{"compound": "W₂O₅ (ditungsten pentoxide)", "space_group": "Cmmm, #65", "experimental value": "W2O5 (phase not stated): formation enthalpy -337.9 kcal/mol, or -2.093 eV/atom (298 K)", "method": "r2SCAN meta-GGA", "formation energy per atom [eV per atom]": -2.2}
{"compound": "OsGe32Si31", "space_group": "P-43m", "method": "r2SCAN meta-GGA", "rigidity modulus [GPa]": 62, "E-modulus [GPa]": 150}
{"compound": "LiCa4Ga", "space_group": "F-43m", "system": "(111) surface", "method": "r2SCAN meta-GGA", "remark": "on the Ca side of (111), N next to Ca, H to Ca and Ga", "DFT-r2SCAN reaction barrier for NH₃ dissociation from the adsorbed molecular precursor [eV]": 0.82, "r²SCAN barrier height Eb for dissociative chemisorption of gaseous NH₃ [eV]": 0.04, "r2SCAN energy of NH₃ fragments coadsorbed on neighboring sites [eV]": -2.13, "r2SCAN transition-state energy for NH₃ dissociation [eV]": 0.04}
{"compound": "(1 1 0)-oriented SnAu₂Sc₂ surface", "space_group": "P4/mbm, #127", "method": "r2SCAN meta-GGA", "surface energy per unit area [J m⁻²]": 1.2}